optB86b-vdW predicts that tetragonal LaTiIr2Ga (No. 119) has an average volume per atom of 19.2 A^3/atom. HISS gives orthorhombic TaNi5 (No. 65) (-2.25% (001) biaxial strain, out-of-plane dimension fixed) a calculated band gap of 0.00 eV. SevenNet-0 (machine-learned potential) predicts that orthorhombic Hf4BN (No. 65) has an average volume per atom of 16.9 A^3/atom. DFT-r2SCAN predicts that tetragonal NaBa2SbO (No. 123) has an average volume per atom of 28.7 A^3/atom.